DFT results

formula; symmetry; system; theory; remark; result; experiment
orthorhombic ordered W0.75Mo0.25S2; Imm2; pressurized to 8 GPa; r2SCAN+rVV10; -; harmonic average of the effective mass of holes over crystal directions 0.517 m₀; -
NaCdI3; R-3; +1% biaxial strain in the (0001) plane; GLLB-SC; doubtful; harmonic average of the effective mass of holes over crystal directions 1.159 m₀; -
rhombohedral SrIn2SnO6; R-3; (0001) in-plane biaxial strain of +1%; HSE06; doubtful; harmonic average of the effective mass of holes over crystal directions 1.773 m₀; -
thiourea phase V (thiocarbamide); -; pressurized to 2 GPa; rVV10; doubtful; harmonic average of the effective mass of holes over crystal directions 1.068 m₀; -
monoclinic Sr2SnS3; C2/c; -; TASK; doubtful; harmonic average of the effective mass of holes over crystal directions 0.620 m₀; -
orthorhombic carbon dioxide; Pbcn; pressurized to 3 GPa; rVV10; doubtful; harmonic average of the effective mass of holes over crystal directions 2.286 m₀; -
orthorhombic Tl2PdF3Br; Amm2; -; AM05; -; harmonic average of the effective mass of holes over crystal directions 1.068 m₀; -
orthorhombic CH2ClI; Pna2_1; (001) in-plane biaxial strain of -1%; r2SCAN+D3(BJ); -; harmonic average of the effective mass of holes over crystal directions 2.602 m₀; -
cubic BeZn3Se4; P-43m; -; PBEsol; -; harmonic average of the effective mass of holes over crystal directions 0.301 m₀; -
monoclinic C5H8S3; C2/c; -; r2SCAN+D3(BJ); -; harmonic average of the effective mass of holes over crystal directions 2.695 m₀; -
monoclinic ZnN6; C2; (001) in-plane biaxial strain of -3%; PBEsol; -; "harmonic average of the effective mass of holes over crystal directions 1.569 m₀; strain energy per atom 4.512 meV per atom; direction-averaged in-plane stress σ_ip (positive for tension) -1.471 GPa"; -
Ca4AsS2Cl; I4/mmm; -; r²SCAN; -; "harmonic average of the effective mass of holes over crystal directions 0.563 m₀; Hill-averaged shear modulus G_H 35.83 GPa; E_VRH 87.12 GPa; elastic constant C11 123.0 GPa; elastic constant C12 20.50 GPa"; -
Pb3CdS4; Pmn21; -; r²SCAN; -; harmonic average of the effective mass of holes over crystal directions 0.156 m₀; -
open-framework Si (Si24); Cmcm; +1.6% uniaxial strain along [001]; GLLB-SC; -; harmonic average of the effective mass of holes over crystal directions 0.314 m₀; unstrained Si (Fd-3m): hole mass 0.537 m_e
AgNCO; P21/m; at 1.5 GPa; GLLB-SC; doubtful; harmonic average of the effective mass of holes over crystal directions 1.656 m₀; -
Ga4AlAs3Sb2; Imm2; at 2 GPa; PBEsol; -; harmonic average of the effective mass of holes over crystal directions 0.078 m₀; -